Task: estimate the r²SCAN with half a core hole result for an O atom (of a hydroxyl; neighbours Ga at 1.84 Å (which has 4 O), Zn at 2.00 Å (4 O); H at 0.982 Å; 0.98 Å from the defect) at interstitial H (charge +1; as a hydroxyl; nearest metals Ga at 2.3 Å, Zn at 2.6 Å, Zn at 2.8 Å, Ga at 3.3 Å and In at 3.5 Å) in a-InGaZnO<sub>4</sub> at a low density of 5.24 g/cm³ (1 eV broadening, energy scale calibrated to ZnO's measured peak) (remark: not checked against measurements; a learned potential made the glass).
Answer: O K-edge XANES peak cross-section (only peak) 1.34 Mb

Q: What does transition-state theory with Eckart tunneling on PW6B95-D3(BJ)//ωB97X-D3(BJ) give for the gas-phase abstraction Rh(C2H4)2(acac) + H → Rh(CH3C(O)CHC(CH2)O)(C2H4)2 + H2 (acac: acetylacetonate) (remark: not checked against measurements)?
A: The base-10 logarithm of the limiting high-pressure rate constant k<sub>∞</sub> in cm³ molecule⁻¹ s⁻¹ at 100 °C is -13.1, the base-10 logarithm of the limiting high-pressure rate constant k<sub>∞</sub> in cm³ molecule⁻¹ s⁻¹ at 200 °C is -12.6, the base-10 logarithm of the limiting high-pressure rate constant k<sub>∞</sub> in cm³ molecule⁻¹ s⁻¹ at 300 °C is -12.2 and the base-10 logarithm of the limiting high-pressure rate constant k<sub>∞</sub> in cm³ molecule⁻¹ s⁻¹ at 400 °C is -11.8.

Q: What does r²SCAN+rVV10 give for tellurium-doped tetragonal-phase Hf<sub>0.5</sub>Zr<sub>0.5</sub>O<sub>2</sub> (P42/nmc), doping level 12.5% of cation sites (stress-free, one quasi-random Hf14Zr14Te4O64 cell) (remark: not checked against measurements; the tetragonal cell is distorted, and is tetragonal only on average)?
A: The shortest edge length of the pseudo-cubic unit cell is 5.118 Å, the intermediate pseudo-cubic cell parameter is 5.137 Å and the longest pseudocubic lattice parameter is 5.233 Å.

Q: What does HSE06-D3(BJ)//r²SCAN+rVV10 give for the reaction Cl* + BuSH → SBu* + HCl (BuSH = butanethiol) on alpha-cristobalite SiO<sub>2</sub>(101) with a surface Cl concentration of 4.9 atoms nm⁻² (1.63 nm² cell) (remark: r2SCAN+rVV10 missed its lab check on barriers)?
A: The energy barrier with respect to the adsorbed state is 1.42 eV and the saddle-point energy relative to the isolated reactants is 0.94 eV.

Q: What does r2SCAN give for the carbon–carbon complex (C<sub>N</sub>–C<sub>Si</sub>) in beta-Si<sub>3</sub>N<sub>4</sub> (charge 0, Cs symmetry, local vibrational mode: the 2nd highest of 3, mainly a stretch of N-C, in a phonon gap) (remark: may lie within the host's longitudinal optical band)?
A: The kinetic energy distribution (KED) fraction for the more strongly contributing of 2 N atoms located 1.55 Å from the defect C is 0.35, the proportion of the vibrational mode's kinetic energy carried by an N neighbour 1.55 Å away from the C of the defect (lesser share of 2 such neighbours) is 0.16, the fractional contribution to the mode kinetic energy from the defect's carbon closest to nitrogen is 0.15 and the fraction of the mode's kinetic energy localized on the defect's C atom nearest to C is 0.02.

Task: estimate the r²SCAN-D4//ωB97X-D3(BJ) result for the exchange reaction CuCl(g) + Si<sub>2</sub>H<sub>6</sub>(g) → CuH(g) + SiH<sub>3</sub>SiH<sub>2</sub>Cl(g) (remark: not checked against measurements).
Answer: H(products) − H(reactants) at 298 K 25.7 kJ/mol

Q: What does scalar-relativistic r²SCAN give for an isolated neutral Be–O atom pair (lowest electronic state found, relative to the separate atoms) (remark: not checked against measurements)?
A: The pair interaction energy at an interatomic distance of 1.2 Å is -4.410 eV.

Task: estimate the r²SCAN+rVV10 result for an isolated slab with 6 metal-atom layers built from bulk ferroelectric Pca21 HfO<sub>2</sub> in the (100) orientation (polar axis c, 1×2 cell, bare) (remark: not checked against measurements).
Answer: surface energy σ (mean of both faces) 1.99 J m⁻², E − E(bulk monoclinic P21/c) 566.9 meV per cation, energy of the parent bulk crystal relative to the bulk monoclinic (P21/c) phase 44.8 meV per cation and vacuum-level difference ΔE<sub>vac</sub> between the two sides (absolute value) 0.00 eV